Computed values

Within r2SCAN+U, Hg₂CrPaO₆ (mercury chromium protactinium oxide) (R3̄) is found to have a sizes of spin moments (with spin-orbit coupling, Cr) of 2.44 μB.